| Crystal | System | Functional | Shortest bond from adsorbate O to surface Ru [Å] | O-H bond length within the adsorbate [Å] |
|---|---|---|---|---|
| H2O adsorbed on Ru(0001) precovered with 0.6 cymene per nm² | 1.59 nm² cell, cymene: p-cymene | rev-vdW-DF2 | 2.31 | 0.98 |